Ti3CN2 (Immm) by MACE-MPA-0 (machine-learned potential) → enthalpy of formation -1.52 eV per atom
Fe3Ni3O8 (Imm2), -0.8% uniaxial strain along [001] by DFT-PBEsol (remark: doubtful) → distance from O to its farthest first-shell neighbor 1.980 Å, mean transverse normal strain 0.322 %